Simulation summary

compound; symmetry; system; functional; remark; result
4H-SiC; P63mc; interstitial N, in the lowest form on its migration path; r2SCAN; "a rival form or path lies close; the supercell may bias an open shell's anisotropy; not checked against measurements"; "lowest principal value of the elastic dipole (positive if it expands the crystal) (charge 0) 8.5 eV; middle principal value of the elastic dipole (positive if it expands the crystal) (charge 0) 8.8 eV; highest principal value of the elastic dipole (positive if it expands the crystal) (charge 0) 31.6 eV"
hydroxylated (1̄11) surface of monoclinic ZrO₂, with 4.5 bridging OH groups per nm²; -; "reaction C4H12NOSi* + H2 → C4H13NOSi + H* at a full inhibitor layer of bis(dimethylamino)dimethylsilane (bound by SiMe2(NMe2)2 + H* → SiC4H12N* + C2H7N; 2.3 per nm²), 1.33 nm² cell, gas at 10 Pa"; transition-state theory on optB88-vdW//r2SCAN+rVV10; "r2SCAN+rVV10 missed its lab check on layers' densities and losses; other bonds change too; with estimated vibrations"; "Arrhenius activation energy of desorption of the gaseous product (250 °C) 1.29 eV; log10 of the rate constant of desorption of the gaseous product in s⁻¹ (250 °C) 8.7"
Mg1 O1; -; Be(Mg), in the growth that favours it most, with chemical potentials relative to the elements of -0.01 eV for Be and 0 eV for Mg; r2SCAN with HSE06 band edges; not checked against measurements; "formation energy with Fermi level at valence band top (charge 0) 1.74 eV; formation energy with Fermi level in mid gap 1.74 eV"
reaction Mo(acac)3* + H* → Mo(acac)2* + Hacac* on Mo(110); -; Hacac: acetylacetone (enol), acac: acetylacetonate; RPBE//rev-vdW-DF2; this method puts whole depositions too far uphill; reaction energy (each species adsorbed separately) 0.76 eV
bare W(110); -; "reaction HfCp(NMe2)3 → C11H22HfN3* + H* (by C-H scission; HfCp(NMe2)3 = (cyclopentadienyl)tris(dimethylamido)hafnium) at a full inhibitor layer of trimethylamine (bound by NMe3 → C3H8N* + ½ H2; 3.4 per nm²), less one molecule per cell,, 1.48 nm² cell, gas at 10 Pa"; transition-state theory on rev-vdW-DF2//r2SCAN+rVV10; "not checked against measurements; with estimated vibrations"; "Arrhenius activation energy of the reaction from the adsorbed state (250 °C) 0.78 eV; log10 of the rate constant of the reaction from the adsorbed state in s⁻¹ (250 °C) 0.7; log10 of the reverse rate constant in s⁻¹ (250 °C) 6.8; log10 of the reaction probability per collision (250 °C) -10.6"
polar orthorhombic (Pca21) HfO2 with Lu on 12.5% of the cation sites and Nb on 12.5% of the cation sites; -; stress-free, one quasi-random Hf24Lu4Nb4O64 cell, uniform polarization reversal through the tetragonal structure; r2SCAN+rVV10; not checked against measurements; "switching barrier 61.0 meV per formula unit; energy of the reversed state relative to the start, with the dopants left in place -2.0 meV per formula unit; spontaneous polarization (half the charge switched along c) 54.6 μC/cm²"
the reaction SiHN(C(CH3)(NCH(CH3)2))(CH(CH3)2)* → iPr-amd* + SiH* on Ni/Si-terminated NiSi(111); -; iPr-amd: N,N'-diisopropylacetamidinate; r2SCAN+rVV10//rev-vdW-DF2; "not checked against measurements; the surface itself rearranges"; reaction energy (each species adsorbed separately) -0.86 eV
Nb; Im3̄m; Mo_Nb at the (112) CTB, after sliding sideways from the ideal structure; r2SCAN; not checked against measurements; "segregation energy (on the site nearest the fault plane, negative if bound) 0.168 eV; segregation energy (on the lowest site near the fault, negative if bound) 0.032 eV"
gaseous W(CO)2(N2); -; name: dicarbonyl(dinitrogen)tungsten; ωB97M-V without VV10//ωB97X-D3(BJ); -; dipole moment 6.37 D
Ru(0001)-p(2×2)-O (θ = 1/4, hcp sites); -; C atom (bonded to 3 H and Al, and to Ru of the surface) of intact adsorbed AlMe3, coverage 0.99 per nm²; PBEsol ΔSCF on r2SCAN+rVV10 geometries; "its lab check passed, but had no case like this; partly dissociated, with a bond stretched by over 18%; at best metastable, as a reacted form is lower"; core-level C 1s binding energy (from the Fermi level, calibrated to one measured line) 283.61 eV
gaseous SiH3Ph; -; name: phenylsilane; binary-encounter-Bethe (BEB) theory on Hartree-Fock orbitals with an ωB97M-V threshold; not checked against measurements; "total electron-impact ionization cross section at 10 eV 0.268 Å²; total electron-impact ionization cross section at 12 eV 0.983 Å²; total electron-impact ionization cross section at 15 eV 2.67 Å²; total electron-impact ionization cross section at 20 eV 6.23 Å²; total electron-impact ionization cross section at 30 eV 11.5 Å²; total electron-impact ionization cross section at 50 eV 15.8 Å²"
a-Al₂O₃ with a surface OH coverage of 7.2 per nm²; -; "reaction O-H* + Mo(NtBu)2(NMe2)2 → O-Mo(NtBu)2(NMe2)* + HNMe2 (Mo(NtBu)2(NMe2)2 = bis(tert-butylimido)bis(dimethylamido)molybdenum) at a full inhibitor layer of (dimethylamino)trimethylsilane (bound by SiMe3(NMe2) + H* → SiC3H9* + C2H7N; 2.7 per nm²), 1.11 nm² cell"; optB88-vdW//r2SCAN+rVV10; "not checked against measurements; one patch of a glass that a learned potential made; the slab has a lower form"; "transition-state energy (relative to the separated reactants) 1.63 eV; shift of the transition-state energy by the inhibitor (inhibited less uninhibited surface, each at its best site) 2.91 eV; reaction energy (from the separated reactants to the adsorbed products) 1.04 eV; reaction energy (from the separated reactants to the separated products) 0.51 eV"